GW (G0W0 from r2SCAN) run on InAl2P2Sb (I-4m2), (1 0 0) facet, 6.2 Å film finished: theoretical band gap = 1.1 eV
hybrid DFT (HSE06) run on BaCuSi (P4/nmm) finished: theoretical band gap = 0.0 eV
hybrid DFT (HSE06) run on Ru2Pt2NiAl5 (P4/mmm) finished: theoretical band gap = 0.0 eV
TM run on B5As3Sb2 (C2), (1 0 0) facet, 3.9 Å film finished: theoretical band gap = 0.0 eV
hybrid DFT (HSE06) run on cubic AlSb finished: theoretical band gap = 1.8 eV; vs measured: band gap = 1.6 eV (300 K)
HSEsol+SOC run on CsPbTlBr6 (P312), (11-20) facet, 3.8 Å film finished: theoretical band gap = 2.9 eV
hybrid DFT (HSE06) run on TaRuRhGa (I-4m2), (100) surface, 4.1 Å film finished: theoretical band gap = 0.0 eV
N12-SX run on LuHOSe (P21/m), (1 0 0) facet, 15.2 Å film finished: theoretical band gap = 3.1 eV